First-principles data

β-Si3N4(0001) with 6.0 NH2 and 6.0 NH per nm², recoil ejection of NH2 from the surface, kick along the outward normal to the group NH2 as a whole, which has 1 N-Si bond to the surface and whose N lies 0.86 Å below the highest atom, 1.50 nm² cell at 0 K, one trajectory after a recoil of 5.573 eV
functional: r2SCAN molecular dynamics
Δz(NH2, t = 6.61 fs): 0.51 angstrom
Δz(NH2, t = 14.99 fs): 1.03 angstrom
Δz(NH2, t = 26.63 fs): 1.53 angstrom
Δz(NH2, t = 44.63 fs): 2.03 angstrom
Δz(NH2, t = 67.13 fs): 2.52 angstrom
Δz(NH2, t = 95.63 fs): 3.02 angstrom